Y5Zn in P4/mmm by SevenNet-0 (machine-learned potential) -> average volume per atom 29.5 Å3/atom
tetragonal intermetallic TaIrRhZn in I-4m2, No. 119 by hybrid DFT (HSE06) (remark: without LO-TO splitting) -> highest optical phonon frequency at Γ 208 cm^-1
trigonal zirconium tin oxide ZrSn2O6 in P-31m, No. 162 by DFT (PBEsol) -> bulk elastic modulus 193 GPa
trigonal hafnium titanium sulfide HfTiS4 in P-3m1, No. 164 by r2SCAN+D3(BJ) -> calculated band-gap energy 0.55 eV
tetragonal In4PAs2Sb in P-4m2, No. 115 by DFT (PBEsol) -> heat of formation -0.15 eV per atom
cubic Si4C3Ge in P-43m, No. 215, at p = 16 GPa by WC -> average volume per atom 11.7 Å3/atom
trigonal Sn2S3Se in P3m1, No. 156 by rev-vdW-DF2 -> density 5.008 g/cc, mean nearest-neighbour (NN) spacing 2.694 Å, unit-cell parameter a 3.704 Å, length of lattice vector c 11.51 Å, average of the 6 shortest interatomic distances from the Sn site 2.705 Å
K2LiSb in R3m by optB88-vdW -> average volume per atom 32.6 Å3/atom